With PBE, we obtain for the (010) surface of Cd$_{2}$ZnS$_{2}$Se [Imm2, no. 44] (film 6.1 angstroms in thickness) an E$_{vac}$ − E$_{VBM}$ of 5.48 eV.